At the r2SCAN level, Se2 Si1 Sr4 [Pnma] shows an E_f of -1.43 eV/atom.
According to r2SCAN, Fe1 Li2 S5 Y2 [I4/mmm] has an E_f of -1.61 eV/atom.